Computed values

At the r2SCAN ΔSCF on r2SCAN+rVV10 geometries level, an O atom (in H5O3Si2; bonded to O and Si; accepting an H bond from O) of the adsorbed product of the step O-SiH2(SiH3)* + O3 → O-SiH(SiH3)(OOOH)* (earlier: Si3H8 binds at O-H and loses SiH3 as SiH4) on α-cristobalite SiO2(101) with 4.9 single silanols per nm² (coverage 0.61 per nm²) (remark: its lab check passed, but had no case like this; the product may have lower forms) shows an initial-state part of the O 1s shift (relative to the substrate's own line) of 1.15 eV.